Simulation summary

Compound & Case & Theory & Remark & Energy change on moving the solute from a substitutional site in bulk CuAl2 to the most stable segregation site [eV] \\
\hline
S-for-Al substitution at the metastable Σ5 (310)[001] STGB of θ-CuAl2 & Γ = 1/0.91 atoms/nm² & r²SCAN & not checked against measurements; the solute relaxes over 1 Å off that site & -1.78 \\